Simulation summary

| compound | symmetry | case | theory | result |
|---|---|---|---|---|
| Mo4AuN2 | P63/mmc | - | r²SCAN | magnetic moment 0.0 μB per atom |
| Mo3N4 | P6_3/mmc, no. 194 | nonmagnetic calculation | r2SCAN+rVV10 | E_form -0.5 eV atom⁻¹ |
| BaIrO4 | P-1, no. 2 | - | r²SCAN | theoretical band gap E_g 0.6 eV |
| ScSbO4 | I4_1md, no. 109 | - | r2SCAN+rVV10 | electron band mass 0.38 m_e |